First-principles data

AFQMC on cohesion (with the RPA's size correction) run on AlSbO₄ (Cmmm) finished: AFQMC cohesive energy = 5.22 eV/atom, correlation share of E_coh = 42 %
r2SCAN+rVV10 run on CsLa3O4F2 (P-3m1) finished: magnetic moment = 0.00 Bohr magnetons per atom